tetragonal LaAgOTe (P4/nmm), lanthanum-on-silver antisite (La$_\text{Ag}$) | HSE06 | (+2/+1) charge transition level above the VBM: 1.37 eV | (+2/+1) charge transition level below the CBM: 1.03 eV | (+1/0) charge transition level above the VBM: 1.62 eV | (+1/0) charge transition level below the CBM: 0.77 eV | (0/−1) charge transition level above the VBM: 1.71 eV | (0/−1) charge transition level below the CBM: 0.68 eV
monoclinic BaRh$_2$Si$_9$ (C2/c), substitutional indium on the silicon site (In$_\text{Si}$), site 8f at 0.0 0.34 0.52 | HSE06 | (0/−1) charge transition level above the VBM: 0.00 eV | (0/−1) charge transition level below the CBM: 0.34 eV
monoclinic ZrO$_2$, substitutional nitrogen on the oxygen site paired with substitutional nitrogen on the oxygen site (N$_\text{O}$–N$_\text{O}$) | HSE06 (remark: N_O–N_O(+6) may not be converged) | (+6/+4) charge transition level above the VBM: 0.65 eV | (+6/+4) charge transition level below the CBM: 4.56 eV
AgZn2AlTe4 (I-42m), Ag vacancy | DD-RSH-CAM | (0/−1) charge transition level above the VBM: 0.05 eV | (0/−1) charge transition level below the CBM: 2.45 eV
rhombohedral AgCu$_3$O$_2$ (R$\bar{3}$m), substitutional magnesium on the copper site (Mg$_\text{Cu}$) | r2SCAN with HSE06 band edges (remark: further charges may be stable) | (+1/0) charge transition level above the VBM: 1.81 eV | (+1/0) charge transition level below the CBM: 0.14 eV
BN (F-43m), interstitial H | HSE06 | (+1/0) charge transition level above the VBM: 3.92 eV | (+1/0) charge transition level below the CBM: 1.87 eV | (0/−1) charge transition level above the VBM: 3.96 eV | (0/−1) charge transition level below the CBM: 1.83 eV
orthorhombic SrCu$_2$GeSe$_4$ (Ama2), germanium vacancy (V$_\text{Ge}$) | HSE06 (remark: further charges may be stable) | (+2/−1) charge transition level above the VBM: 0.59 eV | (+2/−1) charge transition level below the CBM: 1.11 eV | (−1/−2) charge transition level above the VBM: 1.05 eV | (−1/−2) charge transition level below the CBM: 0.65 eV | (−2/−3) charge transition level above the VBM: 1.61 eV | (−2/−3) charge transition level below the CBM: 0.09 eV
SrCa5O6 (C2/m), Ho on Ca's site, site 2d at 0 0.5 0.5 | HSE06 (remark: 4f levels left out) | (+1/0) charge transition level above the VBM: 5.16 eV | (+1/0) charge transition level below the CBM: 0.03 eV
monoclinic HfZrO$_4$ (Pc), substitutional gallium on the hafnium site paired with substitutional magnesium on the hafnium site (Ga$_\text{Hf}$–Mg$_\text{Hf}$), an ordered alloy | HSE06 (remark: some electrons of Ga_Hf–Mg_Hf(-5) may be the host's own; Ga_Hf–Mg_Hf(-5) may not be converged; the host may rearrange around Ga_Hf–Mg_Hf(-5)) | (−3/−5) charge transition level above the VBM: 5.52 eV | (−3/−5) charge transition level below the CBM: 0.07 eV
ilmenite-type ZnGeO$_3$, substitutional aluminum on the zinc site (Al$_\text{Zn}$) | r2SCAN with HSE06 band edges | (+1/0) charge transition level above the VBM: 4.40 eV | (+1/0) charge transition level below the CBM: 0.02 eV
monoclinic YAl$_3$N$_4$ (Cm), nitrogen self-interstitial (N$_\text{i}$) | HSE06 | (+3/+2) charge transition level above the VBM: 0.67 eV | (+3/+2) charge transition level below the CBM: 3.07 eV | (0/−1) charge transition level above the VBM: 1.97 eV | (0/−1) charge transition level below the CBM: 1.77 eV | (−1/−3) charge transition level above the VBM: 3.53 eV | (−1/−3) charge transition level below the CBM: 0.21 eV
rhombohedral GeTe, substitutional rhenium on the germanium site (Re$_\text{Ge}$) | r2SCAN+rVV10 with HSE06 band edges | (+2/+1) charge transition level above the VBM: 0.21 eV | (+2/+1) charge transition level below the CBM: 0.51 eV | (+1/0) charge transition level above the VBM: 0.29 eV | (+1/0) charge transition level below the CBM: 0.44 eV | (0/−1) charge transition level above the VBM: 0.47 eV | (0/−1) charge transition level below the CBM: 0.26 eV